Computed values

Compound, Symmetry, Case, Functional, Result
AlInAsSb, #160, "substitutional silicon impurity at the arsenic site (SiAs), x_Si = 14.3%", revTPSS, N(E) within ~0.4 eV of E_F 0.425 states/eV per atom
ordered W0.5Mo0.5S2, #12, "two-dimensional structure, 1 monolayer", PET-OMAD-S+D3(BJ) (machine-learned potential), cleavage energy E_cl 0.89 J m-2